Computed values

Crystal & System & Theory & Remark & Result \\
\hline
gaseous Cr(CO)4⁻ & doublet, anion of: tetracarbonylchromium & r2SCAN-D4//ωB97X-D3(BJ) & - & electronic energy difference E(quartet) − E(doublet) 0.37 eV \\
formation of [Cu(C$_{3}$H$_{4}$N$_{2}$)$_{2}$]⁺ from [Cu(C$_{3}$H$_{4}$N$_{2}$)(H$_{2}$O)$_{3}$]⁺ and C$_{3}$H$_{4}$N$_{2}$ in water with loss of 3 H$_{2}$O & ligand, in any protonation state: pyrazole & ωB97M-V/SMD//B3LYP-D4 with no outer waters & this method missed its lab check; the method's mean absolute error on like measurements is 8.1 log units & log₁₀ K$_{bind}$ (25 °C) 6.0; ΔG°_rxn(25 °C) -34.3 kJ/mol \\